Calculated properties

* Ta$_5$B$_6$ (No. 65), B_Ta–Ta_B double antisite, charge: 0: r2SCAN (remark: ends as another defect, in which an exchanged atom lies far from the site that it was given) site-exchange energy for two neighboring atoms 8.88 eV
* Mg2C (Fm-3m), C and Mg on each other's sites, charge: 0: r2SCAN (remark: ends as another defect, in which an exchanged atom lies far from the site that it was given) site-exchange energy for two neighboring atoms 5.07 eV
* SrRuO3 (Pnma), Ru and Sr on each other's sites, charge: 0: r2SCAN site-exchange energy for two neighboring atoms 4.89 eV
* SnCaBa$_2$Se$_4$ (No. 10), Ba_Sn–Sn_Ba double antisite, charge: 0: r²SCAN+rVV10 site-exchange energy for two neighboring atoms -0.33 eV